First-principles data

Formula; Symmetry; Method; Remark; Formation energy [eV per atom]
Gd2Ru3Fe3Si4; P2/m, #10; PET-OMat-S (machine-learned potential); -; -0.57
Sr2ZrRuO6; I4/m; r²SCAN; doubtful: it includes the strain energy of another functional's geometry; -2.87